Calculated properties

CuI in P-3m1 by r2SCAN and r2SCAN+rVV10 -> highest infrared-active longitudinal optical mode frequency 175 1/cm [observed: CuI (zinc blende, F-43m): zone-centre LO phonon = 147 cm⁻¹ (190 K, Raman)]
lithium lead oxide (Li2PbO3) in #15 by r2SCAN -> highest infrared-active longitudinal optical mode frequency 592 1/cm
Ge4SiS6 in #9 by r2SCAN and r2SCAN+rVV10 -> highest infrared-active longitudinal optical mode frequency 557 1/cm
SrPt(PO4)2 in #15 by r2SCAN -> highest infrared-active longitudinal optical mode frequency 1195 1/cm
HfSn(BO3)2 in #148 by r2SCAN -> highest infrared-active longitudinal optical mode frequency 1364 1/cm
CaCrF5 in C2/c by r2SCAN+U and HSE06 -> highest infrared-active longitudinal optical mode frequency 713 1/cm
BaAg(SeO4)2 in #2 by r2SCAN and HSE06 -> highest infrared-active longitudinal optical mode frequency 925 1/cm
Cs2NiFe(CN)6 in #225 by r2SCAN and HSE06 -> highest infrared-active longitudinal optical mode frequency 2149 1/cm
copper phosphide (Cu3P11) in #8 by r2SCAN -> highest infrared-active longitudinal optical mode frequency 498 1/cm
Zn2OS in #122 by r2SCAN -> highest infrared-active longitudinal optical mode frequency 508 1/cm
clinopyroxene CaZnGe2O6 by r2SCAN -> highest infrared-active longitudinal optical mode frequency 872 1/cm
gadolinium yttrium oxide (Gd3Y5O12) in #1 by r2SCAN and HSE06 -> highest infrared-active longitudinal optical mode frequency 617 1/cm